First-principles data

| formula | system | functional | remark | precursor-state adsorption energy before reaction (negative = bound) [eV] | reaction energy ΔE, separated reactants → separated products [eV] | product-complex energy relative to the separated reactants (products adsorbed, not yet desorbed) [eV] | E$_{des}$ (product) [eV] |
|---|---|---|---|---|---|---|---|
| Si(001)-(2×1):H with non-rebonded SB steps | reaction Si2H6(g) + H* → Si2H5* + H2(g) (exchange with a surface group; the molecule's Si atom gives one of its own H atoms to the leaving group, and takes the surface's) at a surface Si atom at a step's edge, surface supercell of 4.73 nm² | ωB97M-V//r2SCAN+rVV10 | not checked against measurements | -0.42 | -0.13 | -0.16 | 0.04 |